Q: What does MS-B86bl give for Co6BGa2 (P-62m) (NSP calculation)?
A: The density of states within about 0.2 eV of the Fermi energy is 1.645 states/eV per atom.

Q: What does PBEsol+SOC give for HfPdRuGa (F-43m) (on the lattice of HfPdNiGa)?
A: The density of states within about 0.2 eV of the Fermi energy is 0.639 states/eV per atom.

Q: What does DFT-HSE06 give for MnNi4 (I4/m)?
A: The density of states within about 0.2 eV of the Fermi energy is 0.324 states/eV per atom, the spin polarisation near the Fermi level is -33.56 % and the maximum local spin moment is 3.897 μB.
In experiments on Ni0.8Mn0.2 (alloy), the ordered moment is 0.98 μB (for Mn, 96 K, in 20 kOe field, neutron diffuse scattering).

Q: What does DFT-r2SCAN give for V4TiC5 (R-3m) (-1% equibiaxial strain in (0001))?
A: The density of states within about 0.2 eV of the Fermi energy is 0.404 states/eV per atom, the E(ε) − E(0) is 3.842 meV/atom and the avg. in-plane stress (+ = tension) is -6.901 GPa.